Simulation summary

| Formula | Symmetry | System | Functional | Remark | Result |
|---|---|---|---|---|---|
| SnSi<sub>5</sub>C<sub>6</sub> | P3m1 | P substituting for C (P<sub>C</sub>) (site 6 of 6), dopant: P, 5.56% | PBEsol | doubtful | total spin magnetic moment of the cell 0.250 Bohr magnetons; largest local spin magnetic moment μ<sub>spin</sub> 0.016 Bohr magnetons |
| Au2CuSn3 | P-3m1 | - | SevenNet-0 (machine-learned potential) | - | bulk elastic modulus 73 GPa |